Q: What does ωB97M-V//ωB97X-D3(BJ) give for the gas-phase dissociative ionization e⁻ + GaMe3(PH3) → GaMe3⁺ + PH3 + 2 e⁻ (remark: not checked against measurements)?
A: The thermochemical threshold at 0 K is 8.83 eV.

Task: estimate the RPBE//rev-vdW-DF2 result for AlHCl on the Al/Co-terminated (110) surface of CoAl (remark: the same calculation in rev-vdW-DF2 missed its lab check).
Answer: ΔE_f vs. Al(s) and HCl(g) -2.75 eV

Q: What does r²SCAN give for a-In-Ga-Zn-O (In:Ga:Zn = 3:1:2) containing an H_i defect (H attached to both In (1.82 Å) and Zn (1.98 Å), 2.65 Å from the closest O, charge state q = -1) (remark: a learned potential made the glass; this method's wavenumbers just missed their lab check)?
A: The top harmonic frequency among the H vibrations is 1529 1/cm and the q_Bader(H) is -0.43 e.

Q: What does HISS give for the N_O defect in amorphous InGaZnO4 with a low mass density of 5.53 g cm⁻³ (oxygen site, original nearest neighbors: Ga 1.86 Å, Zn 1.96 Å, In 2.11 Å) (remark: a learned potential made the glass; not checked against measurements, and a related check on crystals missed; one site in one model)?
A: The ΔE_rxn of O vacancy filling (½N2 reference, charge 0 → -1, E_F = E_C, negative when favored) is -0.76 eV and the ΔE_rxn of O vacancy filling (½N2 reference, charge +2 → -1, E_F = E_C, negative when favored) is -1.39 eV.

Q: What does RPBE//rev-vdW-DF2 give for the reaction SiHCH3* → CH3* + SiH* on Si/Ti-terminated C54-TiSi2(131) (axes a < b < c)?
A: The energy barrier for the surface reaction from the adsorbed initial state is 0.93 eV.

Task: estimate the PBEsol result for the band of the symmetric C-H stretch of CH3 bonded to Si (one mode per cell) at the reacting site before the step SiH2CH3* → SiH* + CH4(g) (at two bonded surface atoms (Si-SiH2CH3 and Si-H)) on otherwise H-covered Si(110) (1.3 nm² cell).
Answer: harmonic normal-mode frequency 2953 1/cm

Q: What does CCSD(T)//ωB97X-D3(BJ) give for the gas-phase dissociative ionization e⁻ + SiH → Si⁺ + H + 2 e⁻ (remark: not checked against measurements)?
A: The thermochemical threshold at 0 K is 11.16 eV.

Q: What does PBE0-D3(BJ)/SMD//B3LYP-D4 give for the aqueous reaction HOOCCOOH + Sn(OH)2(CH3)(OSn(OH)2(CH3)) → Sn(OH)3(CH3) + Sn(OH)2(CH3)(OC(O)(C(O)(OH))) (1 mol dm⁻³ in pure water, undissociated forms, no explicit solvent) (remark: checked against only a few measurements)?
A: The reaction free energy at 25 °C is -25.6 kJ mol⁻¹.

Q: What does PBEsol give for Pca2_1 Hf0.5Zr0.5O2:(La,Gd) with 3.12% La and 3.12% Gd on the cation sublattice and 1.56% charge-compensating V_O on the O sublattice (zero pressure, one Hf15Zr15LaGdO63 SQS)?
A: The ⟨ε^S⟩, static relative permittivity is 24.8, the static dielectric tensor component ε_11 at fixed strain, with 1 along the long axis a is 21.8, the static dielectric constant along b at fixed strain is 26.4 and the κ along the polar axis c (static, fixed strain) is 26.1.

Task: estimate the r²SCAN result for an Sb atom dissolved interstitially in amorphous SiO2 (q = +3, ensemble mean over amorphous models, lowest-energy site in each) (remark: this method missed its lab check; a learned potential made the glass).
Answer: nearest-neighbour distance from Sb 1.95 Å

Q: What does rev-vdW-DF2 give for solid C2H4Cl6Si2 (SMILES Cl[Si](Cl)(Cl)CC[Si](Cl)(Cl)Cl) (crystal of discrete molecules packed in P21/c, 2 f.u. in the primitive cell)?
A: The mass density is 1.840 g cm⁻³, the lattice parameter along the unique axis is 9.369 Å and the lowest non-acoustic phonon frequency at the Gamma point is 35 1/cm.

Q: What does PBE0-D3(BJ)/SMD//B3LYP-D4 with no outer waters give for the aqueous conversion of [Fe(CN)4(H2O)2]⁻ (octahedral, doublet, ligand bound by 4 C) to [Fe(CN)4(H2O)2]⁻ (octahedral, sextet, ligand bound by 4 C) (ligand, in any protonation state: cyanide) (remark: not checked against measurements)?
A: The Gibbs energy change under standard-state conditions at 25 °C is 46.5 kJ mol⁻¹.